DFT results

Calculations on lithium niobate-type MgTiO₃ (-2% isotropic strain within the (0001) plane) with DFT-HSE06 yield a strain normal to the (0001) plane of 1.414 %. Calculations on trigonal RhCo₅Ni₄ (P3m1) (-0.75% isotropic strain within the (0001) plane) with DFT-PBEsol yield a strain normal to the (0001) plane of 0.480 %. With DFT-HSE06, we obtain for rhombohedral Sr₂CuO₂I (R3̄m) (-0.8% isotropic strain within the (0001) plane) a strain normal to the (0001) plane of 0.524 %. Calculations on trigonal Cr₄ZrSe₈ (P3̄m1) (+2.25% isotropic strain within the (0001) plane) with DFT-PBEsol yield a strain normal to the (0001) plane of -1.661 %. With DFT-r2SCAN, we obtain for rhombohedral Ca₄Ni₄Si₃Ge (R3) (+3% isotropic strain within the (0001) plane) a strain normal to the (0001) plane of -2.508 %. Calculations on hexagonal YNi₂Ga (P6₃/mmc) (-4.5% isotropic strain within the (0001) plane) with DFT-r2SCAN yield a strain normal to the (0001) plane of 4.670 %. Calculations on UPt2Sn (P63/mmc) (+1.6% biaxial strain in the (0001) plane) with DFT-PBEsol yield a strain normal to the (0001) plane of -2.387 %. Calculations on hexagonal ZrNi₂Ge (P6₃/mmc) (+1.6% isotropic strain within the (0001) plane) with DFT-r2SCAN yield a strain normal to the (0001) plane of -1.133 %. With r2SCAN+D3(BJ), we obtain for trigonal NbSn₂S₂Se₄ (P3m1) (+2.4% isotropic strain within the (0001) plane) a strain normal to the (0001) plane of -4.127 %. With DFT-r2SCAN, we obtain for rhombohedral BaNi₃ (R3̄m) (+1.5% isotropic strain within the (0001) plane) a strain normal to the (0001) plane of -0.514 %. With DFT-PBEsol, we obtain for rhombohedral Fe₃Si₂ (R3̄m) (-2.25% isotropic strain within the (0001) plane) a strain normal to the (0001) plane of 1.463 %. With DFT-r2SCAN, we obtain for rhombohedral NiCu₂Sn₄ (R3̄m) (-4.5% isotropic strain within the (0001) plane) a strain normal to the (0001) plane of 5.001 %. Calculations on trigonal NbMo₃CN₃ (P3m1) (+0.8% isotropic strain within the (0001) plane) with DFT-r2SCAN yield a strain normal to the (0001) plane of -0.457 %. With r2SCAN+D3(BJ), we obtain for trigonal Hf₂SnS₄Te₂ (P3m1) (-2.4% isotropic strain within the (0001) plane) a strain normal to the (0001) plane of 1.192 %. Calculations on rhombohedral RbIn₂TiCl₆ (R3) (+1.5% isotropic strain within the (0001) plane) with DFT-PBEsol yield a strain normal to the (0001) plane of -3.389 %. Calculations on Na2IrF6 (P-31m) (+0.5% biaxial strain in the (0001) plane) with DFT-HSE06 yield a strain normal to the (0001) plane of -0.498 %. Calculations on rhombohedral MgCdZn₂S₄ (R3m) (+0.75% isotropic strain within the (0001) plane) with DFT-r2SCAN yield a strain normal to the (0001) plane of -0.551 %. With DFT-HSE06, we obtain for rhombohedral AlGa₄NP₄ (R3m) (-1.5% isotropic strain within the (0001) plane) a strain normal to the (0001) plane of 0.692 %. With DFT-HSE06, we obtain for rhombohedral Ba₃V₂O₈ (R3̄m) (+1% isotropic strain within the (0001) plane) a strain normal to the (0001) plane of -0.661 %. Calculations on rhombohedral Fe₃Sn₂ (R3̄m) (+1.5% isotropic strain within the (0001) plane) with DFT-PBEsol yield a strain normal to the (0001) plane of -0.872 %. With DFT-r2SCAN, we obtain for yuanjiangite (AuSn) (+2% isotropic strain within the (0001) plane) a strain normal to the (0001) plane of -1.157 %. Calculations on rhombohedral Ta₂W₃Mo₂ (R3̄m) (+2% isotropic strain within the (0001) plane) with DFT-r2SCAN yield a strain normal to the (0001) plane of -1.933 %. With r2SCAN+D3(BJ), we obtain for InSb4Te7 (P-3m1) (+0.8% biaxial strain in the (0001) plane) a strain normal to the (0001) plane of -0.943 %. With DFT-r2SCAN, we obtain for rhombohedral NbW₂Mo₃Co₇ (R3m) (-1.2% isotropic strain within the (0001) plane) a strain normal to the (0001) plane of 0.887 %.